Calculations on the (100) surface of tetragonal ordered Zr0.5Ti0.5O2 (space group I-4m2) (7.8 Å thick film) with HSEsol yield an electron affinity of 3.50 eV.
Calculations on the (100) surface of orthorhombic sodium bismuth sulfide (space group Fdd2) (10.2 Å thick film) with DFT (LDA) (remark: doubtful) yield a surface energy of 0.71 J/m².
Calculations on cubic AlSc2Zn (space group Fm-3m) with DFT-PBEsol yield a lattice constant a of 6.665 Å.
With DFT-PBE, we obtain for cubic InSn (space group Pm-3m) a volume of 27.4 Å³ per atom.
With HSE06@PBE, we obtain for the (100) surface of monoclinic magnesium metasilicate (space group C2/m) (10.3 Å thick film) a calculated band gap of 5.03 eV. Experiment gives bulk MgSiO3 (enstatite, Pbca) a band gap of 8.8 eV (300 K, normal-incidence specular reflectance).
With PBE+D3(BJ), we obtain for hexagonal MoSeTe (space group P63mc) a mean electron mass of 0.49 electron masses.
Calculations on V substituting for Ti in HfZrTiN3 (space group P3m1) (1 in 4) with DFT-PBE yield a lattice constant a of 3.168 Å, a lattice constant c of 7.666 Å, a mean distance from the doped site to its 6 nearest neighbours of 2.188 Å and a change in volume per atom of -0.621 %.
Calculations on a thin film exposing the (100) face of Ge2Si2TaW (approximately 8 Å thick, indexed in the ordered unit cell, with C on the outermost Ge sites) with r²SCAN+SOC yield a work function of 4.57 eV.
Calculations on Pb substituting for Ti in Ti2CN (space group R-3m) (1 in 14) with DFT (LDA) (remark: doubtful: it includes the strain energy of another functional's geometry) yield a substitution energy of 9.45 eV.
Calculations on V_Cu[0] in tetragonal CuIn2LiSe4 (space group I-4) (32-atom host supercell, chemical potentials taken from the elemental phases) with PET-OMAD-S (machine-learned potential) yield a defect formation energy of 0.67 eV.
Calculations on orthorhombic As2Ir2La (space group Cmme) with DFT-PBE yield a density of states within about 0.4 eV of the Fermi level of 0.540 states/eV per atom.
With DFT (LDA), we obtain for monoclinic Ge3Mo8Si3TaV (space group C2) a calculated band gap of 0.00 eV.